Within GLLB-SC, MgZnCdHgSe4 [#82] is found to have a calculated Eg of 1.67 eV.

Within DFT-HSE06, CaZnSn [P63mc] (at 1.5 GPa) is found to have a calculated Eg of 0.00 eV.

Within DFT-r2SCAN, GdGa3O6 [R3] (-1.2% uniaxial strain along [0001]) is found to have a calculated Eg of 3.50 eV.

Within HSE12s, MoPt3Al2 [#123] is found to have a calculated Eg of 0.00 eV.

RbHgScF6 [#149] was studied in HISS+SOC, where its calculated Eg equals 6.25 eV.

Within DD-RSH-CAM, Al4PAs2Sb [#121] (+1% strain applied along the [100] axis) is found to have a calculated Eg of 1.78 eV.

SrHOI [#186] (P = 1.5 GPa) was studied in optB88-vdW, where its calculated Eg equals 3.64 eV.

MgLu2GeO6 [#146] ((0001) plane strained biaxially by +2.4%, remaining dimensions unchanged) was studied in DFT-HSE06, where its calculated Eg equals 5.47 eV.

Within DFT-PBEsol, Mg3InN [Pm-3m] is found to have a calculated Eg of 0.00 eV.

Experiment gives MgSe (F-43m) a band gap of 4.0 eV (zincblende). zinc-blende MgSe [#216] was studied in r2SCAN+D3(BJ), where its calculated Eg equals 3.41 eV.

Within DFT-HSE06, Zn2Ge2P2SbAs [#1] ((001) biaxial strain, ε = +2.4%) is found to have a calculated Eg of 0.97 eV.

As measured, Mo0.5Ru0.5 (alloy) has a band gap of 0 eV (a metal, no gap). Within HSEsol, MoRu [#51] is found to have a calculated Eg of 0.00 eV.

Within DFT-HSE06, CdPbSn2Te4 [#10] is found to have a calculated Eg of 0.00 eV.

Within DFT-HSE06, VPd2Zn [#123] (at the lattice parameters of VNi2Zn) is found to have a calculated Eg of 0.00 eV.

SnZnSe2 [#186] was studied in GW (G0W0 from HSE06), where its calculated Eg equals 0.97 eV.

Within TASK, Al2BAs3 [#119] (P = 4 GPa) is found to have a calculated Eg of 1.51 eV.